* KPtAsS2 (space group P21): DFT-HSE06 calculated band gap 2.6 eV
* Mg4SnAs4 (space group Pnma): DFT-HSE06 calculated band gap 1.0 eV